DFT results

Within r²SCAN+SOC, positive charge carriers (holes) in AsNiRh [P4/nmm, tetragonal] (remark: The undoped crystal's own electrons and holes change the coefficient by 10 μV/K or more up to 10²¹ per cm³ at 300 K, up to 10²¹ at 600 K and up to 10²¹ at 900 K, and the second set's often at heavier doping and lower temperature too. Those values, of which some even have their sign reversed, hang on the overlap, and on giving electrons and holes the same relaxation time. r2SCAN can close a real gap. HSE06 gives these bands no gap) is found to have a thermoelectric power (TEP) at 600 K with doping of 1e+18 per cubic centimetre of -10 uV/K, a thermoelectric power (TEP) at 600 K with doping of 1e+19 per cubic centimetre of -10 uV/K, a thermoelectric power (TEP) at 600 K with doping of 1e+20 per cubic centimetre of -10 uV/K and a thermoelectric power (TEP) at 600 K with doping of 1e+21 per cubic centimetre of -12 uV/K.
Within HSE06+SOC, holes in orthorhombic PdS2 [Pbca] is found to have a thermoelectric power (TEP) at 600 K with doping of 1e+18 per cubic centimetre of 581 uV/K, a thermoelectric power (TEP) at 600 K with doping of 1e+19 per cubic centimetre of 385 uV/K, a thermoelectric power (TEP) at 600 K with doping of 1e+20 per cubic centimetre of 194 uV/K and a thermoelectric power (TEP) at 600 K with doping of 1e+21 per cubic centimetre of 53 uV/K.
Within HSE06+SOC, conduction-band electrons in CdMg2Te3 [Cc, monoclinic] is found to have a thermoelectric power (TEP) at 600 K with doping of 1e+18 per cubic centimetre of -357 uV/K, a thermoelectric power (TEP) at 600 K with doping of 1e+19 per cubic centimetre of -172 uV/K and a thermoelectric power (TEP) at 600 K with doping of 1e+20 per cubic centimetre of -54 uV/K.
Positive charge carriers (holes) in AlPS2Se2 [P222, orthorhombic] was studied in r²SCAN+SOC, where its thermoelectric power (TEP) at 600 K with doping of 1e+18 per cubic centimetre equals 648 uV/K, its thermoelectric power (TEP) at 600 K with doping of 1e+19 per cubic centimetre equals 450 uV/K, its thermoelectric power (TEP) at 600 K with doping of 1e+20 per cubic centimetre equals 255 uV/K and its thermoelectric power (TEP) at 600 K with doping of 1e+21 per cubic centimetre equals 80 uV/K.
Within r²SCAN+SOC, conduction-band electrons in O6PtTeZn [P-31c, trigonal] is found to have a thermoelectric power (TEP) at 600 K with doping of 1e+18 per cubic centimetre of -473 uV/K, a thermoelectric power (TEP) at 600 K with doping of 1e+19 per cubic centimetre of -280 uV/K, a thermoelectric power (TEP) at 600 K with doping of 1e+20 per cubic centimetre of -129 uV/K and a thermoelectric power (TEP) at 600 K with doping of 1e+21 per cubic centimetre of -86 uV/K.
Conduction-band electrons in GaInO6Te [P-31c, trigonal] was studied in r²SCAN+SOC, where its thermoelectric power (TEP) at 600 K with doping of 1e+18 per cubic centimetre equals -407 uV/K, its thermoelectric power (TEP) at 600 K with doping of 1e+19 per cubic centimetre equals -217 uV/K and its thermoelectric power (TEP) at 600 K with doping of 1e+20 per cubic centimetre equals -72 uV/K.
Holes in CuGeSiP3 [Cm] was studied in r²SCAN+SOC (remark: The undoped crystal's own electrons and holes change the coefficient by 10 μV/K or more up to 10²⁰ per cm³ at 300 K, up to 10²⁰ at 600 K and up to 10²⁰ at 900 K, and the second set's often at heavier doping and lower temperature too. Those values, of which some even have their sign reversed, hang on the overlap, and on giving electrons and holes the same relaxation time. r2SCAN can close a real gap. HSE06 gives these bands a gap of 0.37 eV), where its thermoelectric power (TEP) at 600 K with doping of 1e+18 per cubic centimetre equals -26 uV/K, its thermoelectric power (TEP) at 600 K with doping of 1e+19 per cubic centimetre equals -19 uV/K, its thermoelectric power (TEP) at 600 K with doping of 1e+20 per cubic centimetre equals 42 uV/K and its thermoelectric power (TEP) at 600 K with doping of 1e+21 per cubic centimetre equals 37 uV/K.
Positive charge carriers (holes) in antifluorite Ca2Sn was studied in HSE06+SOC, where its thermoelectric power (TEP) at 600 K with doping of 1e+18 per cubic centimetre equals 795 uV/K, its thermoelectric power (TEP) at 600 K with doping of 1e+19 per cubic centimetre equals 607 uV/K, its thermoelectric power (TEP) at 600 K with doping of 1e+20 per cubic centimetre equals 411 uV/K and its thermoelectric power (TEP) at 600 K with doping of 1e+21 per cubic centimetre equals 229 uV/K.
Positive charge carriers (holes) in CaO6Pt3 [Cmmm, orthorhombic] was studied in HSE06+SOC, where its thermoelectric power (TEP) at 600 K with doping of 1e+18 per cubic centimetre equals 710 uV/K, its thermoelectric power (TEP) at 600 K with doping of 1e+19 per cubic centimetre equals 512 uV/K, its thermoelectric power (TEP) at 600 K with doping of 1e+20 per cubic centimetre equals 312 uV/K and its thermoelectric power (TEP) at 600 K with doping of 1e+21 per cubic centimetre equals 98 uV/K.
Positive charge carriers (holes) in B2CaHfO6 [R-3, rhombohedral] was studied in HSE06+SOC, where its thermoelectric power (TEP) at 600 K with doping of 1e+18 per cubic centimetre equals 790 uV/K, its thermoelectric power (TEP) at 600 K with doping of 1e+19 per cubic centimetre equals 592 uV/K, its thermoelectric power (TEP) at 600 K with doping of 1e+20 per cubic centimetre equals 394 uV/K and its thermoelectric power (TEP) at 600 K with doping of 1e+21 per cubic centimetre equals 202 uV/K.
Electrons in LiUO2(AsO4)·4H2O [P4/n] was studied in HSE06+SOC (remark: The electrons are so heavy that they may hop rather than move in bands, which the calculation assumes), where its thermoelectric power (TEP) at 600 K with doping of 1e+18 per cubic centimetre equals -839 uV/K, its thermoelectric power (TEP) at 600 K with doping of 1e+19 per cubic centimetre equals -641 uV/K, its thermoelectric power (TEP) at 600 K with doping of 1e+20 per cubic centimetre equals -442 uV/K and its thermoelectric power (TEP) at 600 K with doping of 1e+21 per cubic centimetre equals -244 uV/K.
Positive charge carriers (holes) in CaF6GaLi [P-31c, trigonal] was studied in r²SCAN+SOC (remark: The holes are so heavy that they may hop rather than move in bands, which the calculation assumes), where its thermoelectric power (TEP) at 600 K with doping of 1e+18 per cubic centimetre equals 959 uV/K, its thermoelectric power (TEP) at 600 K with doping of 1e+19 per cubic centimetre equals 761 uV/K, its thermoelectric power (TEP) at 600 K with doping of 1e+20 per cubic centimetre equals 563 uV/K and its thermoelectric power (TEP) at 600 K with doping of 1e+21 per cubic centimetre equals 365 uV/K.
Within HSE06+SOC, conduction-band electrons in AlGaSe4Zn [I-4, tetragonal] is found to have a thermoelectric power (TEP) at 600 K with doping of 1e+18 per cubic centimetre of -374 uV/K, a thermoelectric power (TEP) at 600 K with doping of 1e+19 per cubic centimetre of -188 uV/K and a thermoelectric power (TEP) at 600 K with doping of 1e+20 per cubic centimetre of -71 uV/K.
Holes in 1T-ZrS2 [P-3m1] was studied in r²SCAN+SOC (remark: The undoped crystal's own electrons and holes change the coefficient by 10 μV/K or more up to 10¹⁸ per cm³ at 900 K, and the second set's often at heavier doping and lower temperature too. Those values hang on the gap, and on giving electrons and holes the same relaxation time. r2SCAN usually makes a gap too narrow. HSE06 gives these bands a gap of 1.66 eV), where its thermoelectric power (TEP) at 600 K with doping of 1e+18 per cubic centimetre equals 647 uV/K, its thermoelectric power (TEP) at 600 K with doping of 1e+19 per cubic centimetre equals 449 uV/K, its thermoelectric power (TEP) at 600 K with doping of 1e+20 per cubic centimetre equals 252 uV/K and its thermoelectric power (TEP) at 600 K with doping of 1e+21 per cubic centimetre equals 91 uV/K.
Within HSE06+SOC, positive charge carriers (holes) in O5Ta2 [Cm, monoclinic] is found to have a thermoelectric power (TEP) at 600 K with doping of 1e+18 per cubic centimetre of 791 uV/K, a thermoelectric power (TEP) at 600 K with doping of 1e+19 per cubic centimetre of 593 uV/K, a thermoelectric power (TEP) at 600 K with doping of 1e+20 per cubic centimetre of 395 uV/K and a thermoelectric power (TEP) at 600 K with doping of 1e+21 per cubic centimetre of 203 uV/K.
Holes in α-BaZn2As2 [Pnma] was studied in HSE06+SOC, where its thermoelectric power (TEP) at 600 K with doping of 1e+18 per cubic centimetre equals 488 uV/K, its thermoelectric power (TEP) at 600 K with doping of 1e+19 per cubic centimetre equals 298 uV/K, its thermoelectric power (TEP) at 600 K with doping of 1e+20 per cubic centimetre equals 149 uV/K and its thermoelectric power (TEP) at 600 K with doping of 1e+21 per cubic centimetre equals 52 uV/K.
Within r²SCAN+SOC, positive charge carriers (holes) in Cd(CH4N2S)2(SCN)2 [P-1, triclinic] (remark: The holes are so heavy that they may hop rather than move in bands, which the calculation assumes) is found to have a thermoelectric power (TEP) at 600 K with doping of 1e+18 per cubic centimetre of 841 uV/K, a thermoelectric power (TEP) at 600 K with doping of 1e+19 per cubic centimetre of 643 uV/K, a thermoelectric power (TEP) at 600 K with doping of 1e+20 per cubic centimetre of 445 uV/K and a thermoelectric power (TEP) at 600 K with doping of 1e+21 per cubic centimetre of 248 uV/K.
Within r²SCAN+SOC, conduction-band electrons in β-O7Si2Y2 [C2/m, monoclinic] is found to have a thermoelectric power (TEP) at 600 K with doping of 1e+18 per cubic centimetre of -510 uV/K, a thermoelectric power (TEP) at 600 K with doping of 1e+19 per cubic centimetre of -314 uV/K, a thermoelectric power (TEP) at 600 K with doping of 1e+20 per cubic centimetre of -138 uV/K and a thermoelectric power (TEP) at 600 K with doping of 1e+21 per cubic centimetre of -57 uV/K.
Within r²SCAN+SOC, electrons in Re4Si7 [Cm] (remark: The undoped crystal's own electrons and holes change the coefficient by 10 μV/K or more up to 10²⁰ per cm³ at 300 K, up to 10²⁰ at 600 K and up to 10²⁰ at 900 K, and the second set's often at heavier doping and lower temperature too. Those values, of which some even have their sign reversed, hang on the overlap, and on giving electrons and holes the same relaxation time. HSE06 gives these bands a gap of 0.25 eV) is found to have a thermoelectric power (TEP) at 600 K with doping of 1e+18 per cubic centimetre of 2 uV/K, a thermoelectric power (TEP) at 600 K with doping of 1e+19 per cubic centimetre of -8 uV/K, a thermoelectric power (TEP) at 600 K with doping of 1e+20 per cubic centimetre of -92 uV/K and a thermoelectric power (TEP) at 600 K with doping of 1e+21 per cubic centimetre of -72 uV/K.
Within r²SCAN+SOC, positive charge carriers (holes) in γ-CaO4S [P6222, hexagonal] is found to have a thermoelectric power (TEP) at 600 K with doping of 1e+18 per cubic centimetre of 759 uV/K, a thermoelectric power (TEP) at 600 K with doping of 1e+19 per cubic centimetre of 561 uV/K, a thermoelectric power (TEP) at 600 K with doping of 1e+20 per cubic centimetre of 364 uV/K and a thermoelectric power (TEP) at 600 K with doping of 1e+21 per cubic centimetre of 173 uV/K.
Within HSE06+SOC, conduction-band electrons in AlLaS4Sr [P21/m, monoclinic] is found to have a thermoelectric power (TEP) at 600 K with doping of 1e+18 per cubic centimetre of -516 uV/K, a thermoelectric power (TEP) at 600 K with doping of 1e+19 per cubic centimetre of -321 uV/K and a thermoelectric power (TEP) at 600 K with doping of 1e+20 per cubic centimetre of -146 uV/K.
Conduction-band electrons in Ba2BiO6V [Cmc21, orthorhombic] was studied in HSE06+SOC, where its thermoelectric power (TEP) at 600 K with doping of 1e+18 per cubic centimetre equals -651 uV/K, its thermoelectric power (TEP) at 600 K with doping of 1e+19 per cubic centimetre equals -453 uV/K, its thermoelectric power (TEP) at 600 K with doping of 1e+20 per cubic centimetre equals -254 uV/K and its thermoelectric power (TEP) at 600 K with doping of 1e+21 per cubic centimetre equals -59 uV/K.
Conduction-band electrons in BeHgS2 [Pna21, orthorhombic] was studied in HSE06+SOC, where its thermoelectric power (TEP) at 600 K with doping of 1e+18 per cubic centimetre equals -414 uV/K, its thermoelectric power (TEP) at 600 K with doping of 1e+19 per cubic centimetre equals -224 uV/K and its thermoelectric power (TEP) at 600 K with doping of 1e+20 per cubic centimetre equals -79 uV/K.
Conduction-band electrons in B36CMg3Si9 [R3m, rhombohedral] was studied in HSE06+SOC, where its thermoelectric power (TEP) at 600 K with doping of 1e+18 per cubic centimetre equals -578 uV/K, its thermoelectric power (TEP) at 600 K with doping of 1e+19 per cubic centimetre equals -380 uV/K, its thermoelectric power (TEP) at 600 K with doping of 1e+20 per cubic centimetre equals -194 uV/K and its thermoelectric power (TEP) at 600 K with doping of 1e+21 per cubic centimetre equals -63 uV/K.
Within r²SCAN+SOC, positive charge carriers (holes) in Bi2O6SrZr [R3, rhombohedral] (remark: The holes are so heavy that they may hop rather than move in bands, which the calculation assumes) is found to have a thermoelectric power (TEP) at 600 K with doping of 1e+18 per cubic centimetre of 796 uV/K, a thermoelectric power (TEP) at 600 K with doping of 1e+19 per cubic centimetre of 597 uV/K, a thermoelectric power (TEP) at 600 K with doping of 1e+20 per cubic centimetre of 398 uV/K and a thermoelectric power (TEP) at 600 K with doping of 1e+21 per cubic centimetre of 195 uV/K.
Within r²SCAN+SOC, conduction-band electrons in stannite-type CdCu2GeTe4 (remark: The undoped crystal's own electrons and holes change the coefficient by 10 μV/K or more up to 10¹⁹ per cm³ at 300 K, up to 10¹⁹ at 600 K and up to 10²⁰ at 900 K, and the second set's often at heavier doping and lower temperature too. Those values hang on the gap, and on giving electrons and holes the same relaxation time. r2SCAN usually makes a gap too narrow. HSE06 gives these bands a gap of 0.48 eV) is found to have a thermoelectric power (TEP) at 600 K with doping of 1e+18 per cubic centimetre of -46 uV/K, a thermoelectric power (TEP) at 600 K with doping of 1e+19 per cubic centimetre of -80 uV/K, a thermoelectric power (TEP) at 600 K with doping of 1e+20 per cubic centimetre of -104 uV/K and a thermoelectric power (TEP) at 600 K with doping of 1e+21 per cubic centimetre of -39 uV/K.
Within r²SCAN+SOC, positive charge carriers (holes) in BaPt [P63/mmc, hexagonal] (remark: The undoped crystal's own electrons and holes change the coefficient by 10 μV/K or more up to 10²¹ per cm³ at 300 K, up to 10²¹ at 600 K and up to 10²¹ at 900 K, and the second set's often at heavier doping and lower temperature too. Those values, of which some even have their sign reversed, hang on the overlap, and on giving electrons and holes the same relaxation time. HSE06 gives these bands no gap) is found to have a thermoelectric power (TEP) at 600 K with doping of 1e+18 per cubic centimetre of -15 uV/K, a thermoelectric power (TEP) at 600 K with doping of 1e+19 per cubic centimetre of -15 uV/K, a thermoelectric power (TEP) at 600 K with doping of 1e+20 per cubic centimetre of -11 uV/K and a thermoelectric power (TEP) at 600 K with doping of 1e+21 per cubic centimetre of 27 uV/K.
Within HSE06+SOC, conduction-band electrons in AlBaF5 [P212121, orthorhombic] is found to have a thermoelectric power (TEP) at 600 K with doping of 1e+18 per cubic centimetre of -492 uV/K, a thermoelectric power (TEP) at 600 K with doping of 1e+19 per cubic centimetre of -296 uV/K and a thermoelectric power (TEP) at 600 K with doping of 1e+20 per cubic centimetre of -124 uV/K.
Within r²SCAN+SOC, conduction-band electrons in orthorhombic Ag2O4S is found to have a thermoelectric power (TEP) at 600 K with doping of 1e+18 per cubic centimetre of -488 uV/K, a thermoelectric power (TEP) at 600 K with doping of 1e+19 per cubic centimetre of -293 uV/K and a thermoelectric power (TEP) at 600 K with doping of 1e+20 per cubic centimetre of -120 uV/K.
Positive charge carriers (holes) in Ag6F8Sr [R-3, rhombohedral] was studied in HSE06+SOC (remark: The holes are so heavy that they may hop rather than move in bands, which the calculation assumes), where its thermoelectric power (TEP) at 600 K with doping of 1e+18 per cubic centimetre equals 880 uV/K, its thermoelectric power (TEP) at 600 K with doping of 1e+19 per cubic centimetre equals 682 uV/K, its thermoelectric power (TEP) at 600 K with doping of 1e+20 per cubic centimetre equals 484 uV/K and its thermoelectric power (TEP) at 600 K with doping of 1e+21 per cubic centimetre equals 290 uV/K.
Conduction-band electrons in ordered Hg0.5Zn0.5Se [Pna21, orthorhombic] was studied in r²SCAN+SOC (remark: The undoped crystal's own electrons and holes change the coefficient by 10 μV/K or more up to 10¹⁸ per cm³ at 900 K, and the second set's often at heavier doping and lower temperature too. Those values hang on the gap, and on giving electrons and holes the same relaxation time. r2SCAN usually makes a gap too narrow. HSE06 gives these bands a gap of 0.96 eV), where its thermoelectric power (TEP) at 600 K with doping of 1e+18 per cubic centimetre equals -235 uV/K and its thermoelectric power (TEP) at 600 K with doping of 1e+19 per cubic centimetre equals -94 uV/K.
Within r²SCAN+SOC, positive charge carriers (holes) in F6HfMg [R-3, rhombohedral] (remark: The holes are so heavy that they may hop rather than move in bands, which the calculation assumes) is found to have a thermoelectric power (TEP) at 600 K with doping of 1e+18 per cubic centimetre of 890 uV/K, a thermoelectric power (TEP) at 600 K with doping of 1e+19 per cubic centimetre of 692 uV/K, a thermoelectric power (TEP) at 600 K with doping of 1e+20 per cubic centimetre of 493 uV/K and a thermoelectric power (TEP) at 600 K with doping of 1e+21 per cubic centimetre of 294 uV/K.